DFT results

We ran EAM (force field) on AgAu₄ (C2/m) (under uniaxial strain of +1.5% in the [010] direction, other dimensions fixed) and found that its E_strain is 2.316 meV atom⁻¹ and its uniaxial tensile stress (negative in compression) is 2.834 GPa.
When Rb2SnO2 (P212121) is calculated with r2SCAN (remark: without LO-TO splitting), the highest Γ-point phonon frequency is 620 1/cm.
When GeO₈Si₃ (C2/m) (-1% (100) biaxial strain) is calculated with PBEsol, the effective mass of electrons is 0.46 m_e.
When WZ aluminum arsenide (+2% (0001) biaxial strain) is calculated with PBE, the lowest Γ-point phonon frequency excluding acoustic modes (imaginary reported as negative) is 71.34 1/cm.